{"compound": "amorphous SiO₂ with an areal OH density of 4.1 groups/nm²", "system": "reaction O-H* + O-Mo(NtBu)2(NMe2)* → (O)2Mo(NtBu)2* + HNMe2 (later ligand exchange; following O-H* + Mo(NtBu)2(NMe2)2 → O-Mo(NtBu)2(NMe2)* + HNMe2; the grafted Mo is bonded to one O of the surface), 1.45 nm² cell", "method": "r2SCAN+rVV10", "remark": "one patch of a glass that a learned potential made", "TS distance between the H and N atoms that become bonded [angstrom]": 1.11, "TS distance between the Mo and O atoms that become bonded [angstrom]": 3.03, "R(O-H) in the transition-state geometry, bond broken [angstrom]": 1.43, "R(Mo-N) in the transition-state geometry, bond broken [angstrom]": 2.13, "lower bound on the size of the imaginary frequency along the reaction coordinate at the TS [cm-1]": 62}
{"compound": "clean TiN (100) facet", "system": "reaction CF3C2H4SH → C3H4F3S* + H* (by C-H scission, with the H going to the surface's N), 1.16 nm² cell", "method": "r2SCAN+rVV10", "H–N separation at the saddle point for the bond that forms [angstrom]": 1.23, "C–H separation at the saddle point for the bond that breaks [angstrom]": 1.54, "lower bound for the imaginary normal-mode frequency of the first-order saddle point [cm-1]": 1001}